Simulation summary

Q: What does DD-RSH-CAM give for a Ca dopant on a Si site in β-silicon carbide?
A: The distance from the Ca atom to its nearest neighbour, C (charge +2) is 2.27 Å, the displacement of the Ca atom from the lattice site (charge +2) is 0.01 Å, the distance from the Ca atom to its nearest neighbour, C (charge +1) is 2.25 Å, the displacement of the Ca atom from the lattice site (charge +1) is 0.01 Å, the distance from the Ca atom to its nearest neighbour, C (charge 0) is 2.24 Å and the displacement of the Ca atom from the lattice site (charge 0) is 0.18 Å.